Compound  Method  Length of the newly formed Nb–H bond in the first product [angstrom]  Mayer bond order of the new Nb-H bond in the first product  Hirshfeld stockholder charge on the first product's niobium atom [e]  Length of the newly formed Al–Cl bond in the second product [angstrom]  Mayer bond order between the newly bonded Al and Cl atoms in the second product  Hirshfeld charge on Al in the second product [e]
gas-phase ligand-exchange reaction NbH₂Cl₃ + AlH₃ → NbH₃Cl₂ + AlH₂Cl  ωB97X-D3(BJ)  1.70  0.94  0.62  2.10  1.18  0.52